{"compound": "ordered W0.5Mo0.5(110)", "space_group": "Cmme", "system": "5.1 Å thick", "method": "GGA-PBEsol", "WF [eV]": 4.32}
{"compound": "RhCuAl4(100)", "space_group": "I422", "system": "9.0 Å thick", "method": "GGA-PBE", "WF [eV]": 4.45}
{"compound": "CrAs", "space_group": "Pnma", "system": "(010) surface, 5.4 Å film", "method": "GGA-PBE", "WF [eV]": 4.55}
{"compound": "rock-salt LaSe", "space_group": "Fm-3m", "system": "(001) surface, 9.2 Å film", "method": "PBE+SOC", "WF [eV]": 2.40}
{"compound": "Sc2In3AlN6", "system": "(010) film, around 10 Å in thickness, indices relative to the ordered structure's axes, outermost N exchanged for As", "method": "LDA", "remark": "doubtful", "WF [eV]": 4.98}
{"compound": "Ni3S2(10-11)", "space_group": "R32", "system": "8.1 Å thick", "method": "r²SCAN", "WF [eV]": 4.69}
{"compound": "Zr3CN2(10-10)", "space_group": "P-3m1", "system": "11.3 Å thick", "method": "optB88-vdW", "WF [eV]": 3.79}
{"compound": "CoFe(100)", "space_group": "Cmmm", "system": "5.6 Å thick", "method": "GGA-PBEsol", "WF [eV]": 4.20}
{"compound": "NiSi", "system": "(001) film, about 11 Å thick, with Pd for the outermost Ni", "method": "GGA-PBE", "WF [eV]": 4.52}
{"compound": "WReS4", "system": "sheet", "method": "LDA", "WF [eV]": 4.57}
{"compound": "TaWC(11-20)", "space_group": "P3m1", "system": "4.6 Å thick", "method": "r2SCAN+rVV10", "WF [eV]": 3.85}
{"compound": "rock-salt NiO(110)", "system": "4.4 Å thick", "method": "GGA-PBEsol", "remark": "not the ground state", "WF [eV]": 4.77, "experiment": "NiO (Fm-3m): work function = 4.87 eV (Richardson constant A = 9.1e-2 A/cm2/K2, thermionic emission)"}